NbPt2Co in P4/mmm | SevenNet-0 (machine-learned potential) (remark: without LO-TO splitting) | highest optical phonon frequency at Γ 176 cm^-1
NbZr3CN3 in Amm2 | HSE06 (remark: without LO-TO splitting) | highest optical phonon frequency at Γ 653 cm^-1
C7H7NO3S in P-1, at p = 6 GPa | rVV10 (remark: without LO-TO splitting) | highest optical phonon frequency at Γ 3219 cm^-1
Cd2HgZnTe4 in Cm | PET-MAD-S 1.6 (machine-learned potential) (remark: without LO-TO splitting) | highest optical phonon frequency at Γ 172 cm^-1
NiTi3MoSi7 in Pmm2 | PET-OMat-S (machine-learned potential) (remark: without LO-TO splitting) | highest optical phonon frequency at Γ 455 cm^-1
Pd4CoFe3 in C2/m | EAM (force field) (remark: without LO-TO splitting) | highest optical phonon frequency at Γ 248 cm^-1
Ag2ScNaCl6 in R3 | optPBE-vdW (remark: doubtful; without LO-TO splitting) | highest optical phonon frequency at Γ 277 cm^-1
Cd2Bi2O7 in C2/m | SevenNet-0 (machine-learned potential) (remark: without LO-TO splitting) | highest optical phonon frequency at Γ 629 cm^-1
Hg5S3Se2 in Cm | SevenNet-0 (machine-learned potential) (remark: without LO-TO splitting) | highest optical phonon frequency at Γ 256 cm^-1
MgLi3 in Pm-3m | PBEsol (remark: without LO-TO splitting) | highest optical phonon frequency at Γ 345 cm^-1
Hg2MgTe3 in Cc | PBEsol (remark: without LO-TO splitting) | highest optical phonon frequency at Γ 251 cm^-1
Ti3Cu2NiGa2Al in Amm2 | SevenNet-0 (machine-learned potential) (remark: without LO-TO splitting) | highest optical phonon frequency at Γ 301 cm^-1